Within DFT-LDA, a sheet of Ge3S2Se4 (remark: doubtful) is found to have a vacuum work function of 5.80 eV.
A two-dimensional crystal of SnSeTe (on the lattice of MoSeTe) was studied in HSE06 hybrid DFT (remark: doubtful: this k-mesh is coarse for a metal), where its vacuum work function equals 5.92 eV.
A two-dimensional crystal of MoNbSe4 (+2.25% biaxial strain in its plane) was studied in revPBE, where its vacuum work function equals 5.47 eV.
Within DFT (PBE), a two-dimensional crystal of TiSeTe (on the lattice of HfSeTe) (remark: doubtful) is found to have a vacuum work function of 4.95 eV.
Within DFT (PBEsol), a sheet of C (+1.5% biaxial strain in its plane) (remark: doubtful) is found to have a vacuum work function of 4.44 eV.
Within DFT-LDA, a two-dimensional crystal of MoCrO6 (remark: doubtful) is found to have a vacuum work function of 8.41 eV.
Within DFT (PBEsol), a two-dimensional crystal of ordered SnS1.5Se0.5 (on the lattice of W2S3Se) (remark: doubtful) is found to have a vacuum work function of 5.25 eV.
A two-dimensional crystal of CdO (cadmium(II) oxide) was studied in DFT (PBE), where its vacuum work function equals 4.37 eV.
A sheet of TaSn3Se8 (+3% biaxial strain in its plane) was studied in DFT (PBEsol), where its vacuum work function equals 5.76 eV.
Within DFT (PBE), a sheet of Li2Ga2S3Te (remark: doubtful) is found to have a vacuum work function of 5.66 eV.
A two-dimensional crystal of PbGeCTe (+1% biaxial strain in its plane) was studied in DFT (PBEsol) (remark: doubtful), where its vacuum work function equals 3.40 eV.
Within DFT (PBE), a two-dimensional crystal of FeMnTe2 (-2% uniaxial strain in its plane, at right angles to a shortest lattice vector) is found to have a vacuum work function of 4.33 eV.
A two-dimensional crystal of LiGaTe2 (lithium gallium telluride) was studied in PBE+SOC (remark: doubtful), where its vacuum work function equals 5.20 eV.
A two-dimensional crystal of Ga2SeTe2 (on the lattice of Sb2SeTe2) was studied in RPBE, where its vacuum work function equals 5.34 eV.
A two-dimensional crystal of Ti4SSeTe6 was studied in DFT-LDA, where its vacuum work function equals 5.13 eV.
A two-dimensional crystal of GeSc2Se2Te2 was studied in DFT (PBE) (remark: doubtful), where its vacuum work function equals 5.58 eV.
A sheet of In2Te3 (-1% biaxial strain in its plane) was studied in PBE+D2, where its vacuum work function equals 5.20 eV.
Within rSCAN, a two-dimensional crystal of ordered MoSe0.5Te1.5 (+3% biaxial strain in its plane) (remark: doubtful) is found to have a vacuum work function of 4.74 eV.
A two-dimensional crystal of Ga2InSb3Te9 was studied in DFT (PBEsol) (remark: doubtful), where its vacuum work function equals 4.99 eV.
Within DFT (PBEsol), a two-dimensional crystal of GaAlAu2Se2Te2 (on the lattice of In2AlGaSe2Te2) (remark: doubtful) is found to have a vacuum work function of 4.94 eV.
A sheet of VSSe was studied in r2SCAN meta-GGA (remark: doubtful), where its vacuum work function equals 5.30 eV.
A two-dimensional crystal of TiWTe4 was studied in r2SCAN+rVV10 (remark: doubtful), where its vacuum work function equals 4.95 eV.
A two-dimensional crystal of WSnS3Se was studied in DFT (PBE) (remark: doubtful), where its vacuum work function equals 5.49 eV.
Within rev-vdW-DF2, a two-dimensional crystal of GeBiSbS4 (+1% uniaxial strain in its plane, at right angles to a shortest lattice vector) (remark: doubtful) is found to have a vacuum work function of 6.27 eV.